Task: estimate the hybrid DFT (HSE06) result for CaSbN [#11].
Answer: atomic volume 20.7 Å^3/atom